Calculated properties

## 2H-aluminium nitride, Si–Ca complex (Si_Al–Ca_Al), charge 0, atom: Si with 4 N at 1.71 to 1.79 Å, part of the defect
HSE06 ΔSCF on r2SCAN geometries results
remark: such values missed their lab check; the frozen core may make Si's shifts 10 to 20% too large
core-level Si 2p binding-energy shift (relative to Si on Al's site at charge +1): -0.68 eV

## amorphous SiOₓ with x = 1.5 (modelled as Si44O66), reaction Si-Si + HCl → Si-Cl + H-Si of one molecule with one Si-Si bond, at one 2.42 Å bond picked for a low product, with the attacked Si bonded to 2 O and 2 Si, and the leaving Si to 2 O and 2 Si at angles of 102°, 111° and 117° to the bond
r2SCAN on r2SCAN+rVV10 geometries results
remark: barely checked against measurements; the glass is a bond-switching model; other bonds change too; probably about 0.2 eV too low, to judge by coupled cluster on molecules; the highest of 3 saddles
transition-state energy (relative to the free gas and the empty glass): 1.77 eV
activation barrier (from the molecule's lowest state beside the bond): 1.70 eV

## amorphous In-Ga-Zn-O (In:Ga:Zn = 1:2:1), Zn atom (neighbours O at 1.93, 1.95 and 1.96 Å; H at 1.68 Å; nearest metal Ga at 3.05 Å; 1.68 Å from the defect) at an O vacancy holding one H (charge -1; as H on metal; the missing O was bonded to 2 In, 1 Ga and 1 Zn; nearest metals Zn at 1.9 Å, In at 2.3 Å, In at 2.3 Å, Ga at 2.5 Å and In at 3.4 Å)
r2SCAN meta-GGA results
remark: not checked against measurements; a learned potential made the glass; it may ionize in a larger cell; metals trap two of the electrons, and in HSE06 such forms are almost never as stable as charge +1; without the cell's charged background, about 0.2 eV higher per unit of positive charge; with the core hole its sign may differ
initial-state Zn 1s binding-energy shift (relative to its element's mean in the defect-free film): 0.40 eV
initial-state Zn 1s binding-energy shift (relative to the same atom without the defect): 0.55 eV

## a-InGaZnO₄ surface at a coverage of 6.9 OH/nm², band of the bend of OH bonded to Ga and Mo (one mode per cell) at the reacting site before the step O-MoO2Cl* + H2O → O-MoO2(OH)* + HCl (earlier: MoO2Cl2 binds at O-H and loses Cl as HCl), 1.2 nm² per periodic cell
GGA-PBEsol results
remark: such values missed their lab check in r2SCAN+rVV10; one small patch, and a learned potential made the glass
harmonic wavenumber: 865 cm-1